Calculations on Zn2BeSTe2 (P6_3mc, No. 186) (-1.5% equibiaxial strain in (11-20)) with PET-OMAD-S (machine-learned potential) yield a lowest q = 0 optical phonon frequency ν_opt (minus sign if imaginary) of 27.94 cm⁻¹.